SrMoO3/t-KNbO3 (P4mm)/SrMoO3 (001) junction with MoO2-terminated electrodes at zero bias (short circuit), 17 cation planes thick, ending in KO, cubic perovskite SrMoO3 strained to fit the film, abrupt single-domain model, planes counted from the interface that the polarization points away from by r2SCAN+rVV10 (remark: not checked against measurements) => layer-resolved density of states at E_F for cation layer 7 0.00025 per eV per cation, layer-resolved density of states at E_F for cation layer 8 0.021 per eV per cation, layer-resolved density of states at E_F for cation layer 9 0.00067 per eV per cation, layer-resolved density of states at E_F for cation layer 10 0.068 per eV per cation, layer-resolved density of states at E_F for cation layer 11 0.0016 per eV per cation, layer-resolved density of states at E_F for cation layer 12 0.15 per eV per cation
HfO4Zr (No. 7), diffusion of interstitial Pt, an ordered alloy, path: the lowest for long-range travel along one line, charge 0 by PBEsol (remark: a rival form or path lies close; not checked against measurements) => pressure derivative of the migration barrier, dE_m/dP -0.2 Å3, strain derivative of the migration barrier for biaxial strain in the (001) plane (tensile positive) -100 meV/%, slope of the hopping barrier versus tensile strain for uniaxial loading along [100] -82 meV/%
fully strained (unrelaxed in-plane) epitaxial Ta layer on Mo(100) by r2SCAN+rVV10 (remark: this method missed its lab check on wetting; the slab's magnetism may be an artefact) => differential formation energy per atom of monolayer 1, unstrained bulk metal reference (wetting if negative) -0.33 eV, differential formation energy per atom of monolayer 2 (reference: unstrained bulk metal) -0.15 eV, differential formation energy per atom of monolayer 3 (reference: unstrained bulk metal) -0.16 eV, formation energy of the first monolayer per unit area, from the bulk metal and the bare substrate -0.53 J/m^2, E_b per atom at 1 ML vs. free atoms (positive = bound) 8.63 eV, first-monolayer subsurface energy relative to the surface overlayer, per atom (negative if burial is favoured) 0.01 eV
Si at the coincidence interface of Rh(111) with N-terminated WC-type TaN(0001), substituting on the most compressed Rh site, one solute atom per 1.00 nm², matched at 16:13 surface cells, rotated by 13.9°, TaN strained by 1.5% and 1.5% by r2SCAN (remark: not checked against measurements; an idealized interface, with no sites tried inside the TaN) => energy of the segregated solute minus that of the solute on a substitutional site in bulk Rh -0.28 eV
hydroxylated h-La2O3(0001) with 10.0 OH/nm², reaction O-HfCl3* + H2O → O-HfCl2(OH)* + HCl (co-reactant's ligand exchange; following O-H* + HfCl4 → O-HfCl3* + HCl; the grafted Hf is bonded to one O and two OH of the surface), 1.20 nm² slab cell by transition-state theory on rev-vdW-DF2//r2SCAN+rVV10 (remark: r2SCAN+rVV10 missed its lab check on barriers; a higher saddle may lie on the way; a lower path may exist; the barrier may be largely the molecule's release from another site) => base-10 logarithm of the rate constant (s⁻¹) at 400 °C, with the adsorbed state as the initial state 1.0
Al–N(CH3)3 bond cleavage, Al(N(CH3)3)* → Al* + N(CH3)3*, on Al/Ni-terminated NiAl (110) by harmonic transition-state theory on optB88-vdW//rev-vdW-DF2 (remark: the same calculation in rev-vdW-DF2 missed its lab check on barriers) => log10 of the forward rate constant in s⁻¹ at 200 °C 4.6, log10 of the forward rate constant in s⁻¹ at 300 °C 6.2, log10 of the forward rate constant in s⁻¹ at 400 °C 7.3, log10 of the reverse rate coefficient in s⁻¹ per surface site at 300 °C, for unit coverages of the reacting species 8.9
bare Mo(110) slab, reaction Zr(NMe2)4 → Zr(NMe2)3* + NMe2* (Zr(NMe2)4 = tetrakis(dimethylamido)zirconium), 1.12 nm² supercell, gas pressure 10 Pa by transition-state theory on rev-vdW-DF2//r2SCAN+rVV10 (remark: this method missed its lab check on sticking probabilities; a higher saddle may lie on the way; crowded by its periodic images; the product can fall back, so it assumes a further step that takes 1 s) => log10 of the net rate per site in s⁻¹ at 150 °C, ignoring competing reactions 2.7, log10 of the net rate per site in s⁻¹ at 250 °C, ignoring competing reactions 2.3, log10 of the net rate per site in s⁻¹ at 350 °C, ignoring competing reactions 2.1, log10 of the net rate per site in s⁻¹ at 450 °C, ignoring competing reactions 2.0
reaction AlH2(Me-amd)* → AlH(Me-amd)* + H* on Al-terminated θ-CuAl2(001), Me-amd: N,N'-dimethylacetamidinate by r2SCAN+rVV10//rev-vdW-DF2 (remark: the same calculation in rev-vdW-DF2 missed its lab check) => E_TS − E_IS, with the adsorbed reactant as initial state 0.70 eV, saddle-point energy with respect to the gaseous reactant -1.88 eV